DFT results

crystal  system  functional  remark  result
isolated neutral H–Ir atom pair  lowest-energy electronic solution found, vs. two non-interacting atoms  scalar-relativistic MP2  not checked against measurements  pair potential V(r) at r = 0.3 Å 512.0 eV; pair potential V(r) at r = 0.35 Å 352.1 eV; pair potential V(r) at r = 0.4 Å 249.2 eV
isolated neutral La–W atom pair  lowest-energy electronic solution found, vs. two non-interacting atoms  scalar-relativistic MP2  not checked against measurements; lacks spin-orbit coupling, which matters here; less sure, as one determinant describes the pair poorly  pair potential V(r) at r = 2.2 Å -3.677 eV
isolated neutral H–Ru atom pair  lowest-energy electronic solution found, vs. two non-interacting atoms  scalar-relativistic PBE0  not checked against measurements  pair potential V(r) at r = 0.6 Å 58.62 eV; pair potential V(r) at r = 0.7 Å 32.41 eV; pair potential V(r) at r = 0.8 Å 17.85 eV; pair potential V(r) at r = 0.9 Å 9.401 eV; pair potential V(r) at r = 1 Å 4.330 eV; pair potential V(r) at r = 1.1 Å 1.245 eV
an isolated pair of neutral Sn and Sb atoms  lowest electronic state found, relative to the separate atoms  scalar-relativistic CCSD(T)  not checked against measurements  pair potential V(r) at r = 1.5 Å 33.42 eV; pair potential V(r) at r = 1.6 Å 21.62 eV; pair potential V(r) at r = 1.8 Å 8.127 eV; pair potential V(r) at r = 2 Å 1.837 eV; pair potential V(r) at r = 2.2 Å -0.916 eV; pair potential V(r) at r = 2.4 Å -1.890 eV
isolated neutral S–Xe atom pair  lowest-energy electronic solution found, vs. two non-interacting atoms  scalar-relativistic PBE0  not checked against measurements  pair potential V(r) at r = 1.2 Å 77.85 eV; pair potential V(r) at r = 1.3 Å 52.47 eV; pair potential V(r) at r = 1.4 Å 34.79 eV; pair potential V(r) at r = 1.5 Å 22.73 eV; pair potential V(r) at r = 1.6 Å 14.62 eV; pair potential V(r) at r = 1.8 Å 5.733 eV
an isolated pair of neutral Sr and Zr atoms  lowest electronic state found, relative to the separate atoms  scalar-relativistic PBE0  not checked against measurements  pair potential V(r) at r = 2.2 Å 1.353 eV; pair potential V(r) at r = 2.4 Å 0.288 eV; pair potential V(r) at r = 2.6 Å -0.257 eV
isolated neutral Be–Br atom pair  lowest-energy electronic solution found, vs. two non-interacting atoms  scalar-relativistic r2SCAN  not checked against measurements  pair potential V(r) at r = 0.1 Å 9750.7 eV; pair potential V(r) at r = 0.125 Å 6756.5 eV; pair potential V(r) at r = 0.15 Å 4883.8 eV; pair potential V(r) at r = 0.2 Å 2789.3 eV; pair potential V(r) at r = 0.25 Å 1756.1 eV; pair potential V(r) at r = 0.3 Å 1195.1 eV
isolated neutral Li–O atom pair  lowest-energy electronic solution found, vs. two non-interacting atoms  scalar-relativistic MP2  not checked against measurements  pair potential V(r) at r = 0.6 Å 40.28 eV; pair potential V(r) at r = 0.7 Å 26.93 eV; pair potential V(r) at r = 0.8 Å 16.88 eV; pair potential V(r) at r = 0.9 Å 9.167 eV; pair potential V(r) at r = 1 Å 4.022 eV; pair potential V(r) at r = 1.1 Å 0.761 eV
isolated neutral N–Kr atom pair  lowest-energy electronic solution found, vs. two non-interacting atoms  scalar-relativistic PBE0  not checked against measurements  pair potential V(r) at r = 2.6 Å 0.264 eV; pair potential V(r) at r = 2.8 Å 0.125 eV; pair potential V(r) at r = 3 Å 0.055 eV; pair potential V(r) at r = 3.25 Å 0.016 eV
isolated neutral Se–Ru atom pair  lowest-energy electronic solution found, vs. two non-interacting atoms  scalar-relativistic ωB97M-V  not checked against measurements  pair potential V(r) at r = 1.3 Å 39.93 eV; pair potential V(r) at r = 1.4 Å 23.58 eV; pair potential V(r) at r = 1.5 Å 13.23 eV; pair potential V(r) at r = 1.6 Å 6.719 eV; pair potential V(r) at r = 1.8 Å 0.008 eV; pair potential V(r) at r = 2 Å -2.694 eV
isolated neutral Sb–Cs atom pair  lowest-energy electronic solution found, vs. two non-interacting atoms  scalar-relativistic MP2  not checked against measurements  pair potential V(r) at r = 1.6 Å 36.63 eV; pair potential V(r) at r = 1.8 Å 17.89 eV; pair potential V(r) at r = 2 Å 8.567 eV; pair potential V(r) at r = 2.2 Å 4.027 eV; pair potential V(r) at r = 2.4 Å 1.867 eV; pair potential V(r) at r = 2.6 Å 0.880 eV
isolated neutral F–Te atom pair  lowest-energy electronic solution found, vs. two non-interacting atoms  scalar-relativistic ωB97M-V  not checked against measurements  pair potential V(r) at r = 0.5 Å 925.1 eV; pair potential V(r) at r = 0.6 Å 522.5 eV; pair potential V(r) at r = 0.7 Å 314.7 eV; pair potential V(r) at r = 0.8 Å 198.3 eV; pair potential V(r) at r = 0.9 Å 124.9 eV; pair potential V(r) at r = 1 Å 75.12 eV
isolated neutral Fe–Ru atom pair  lowest-energy electronic solution found, vs. two non-interacting atoms  scalar-relativistic ωB97M-V  not checked against measurements  pair potential V(r) at r = 2 Å -1.013 eV
an isolated pair of neutral F and Si atoms  lowest electronic state found, relative to the separate atoms  scalar-relativistic r2SCAN  not checked against measurements  pair potential V(r) at r = 0.1 Å 9480.8 eV; pair potential V(r) at r = 0.125 Å 6659.6 eV; pair potential V(r) at r = 0.15 Å 4926.5 eV; pair potential V(r) at r = 0.2 Å 2962.7 eV; pair potential V(r) at r = 0.25 Å 1894.9 eV; pair potential V(r) at r = 0.3 Å 1255.6 eV
isolated neutral Li–Mn atom pair  lowest-energy electronic solution found, vs. two non-interacting atoms  scalar-relativistic MP2  not checked against measurements  pair potential V(r) at r = 1.8 Å 2.167 eV; pair potential V(r) at r = 2 Å 1.363 eV; pair potential V(r) at r = 2.2 Å 0.616 eV; pair potential V(r) at r = 2.4 Å 0.186 eV
an isolated pair of neutral Li and Re atoms  lowest electronic state found, relative to the separate atoms  scalar-relativistic LDA  not checked against measurements  pair potential V(r) at r = 0.125 Å 9386.1 eV; pair potential V(r) at r = 0.15 Å 6685.2 eV; pair potential V(r) at r = 0.2 Å 3690.6 eV; pair potential V(r) at r = 0.25 Å 2239.5 eV; pair potential V(r) at r = 0.3 Å 1461.6 eV; pair potential V(r) at r = 0.35 Å 998.8 eV